Simulation summary

crystal & space group & system & functional & vertical relaxation of surface oxygen (negative towards the centre of the slab) [Å] \\
\hline
gallium tantalate & C2/m & (1 0 0)-oriented surface, outermost layer O, subsurface Ga, O and O & r2SCAN meta-GGA & -0.07 \\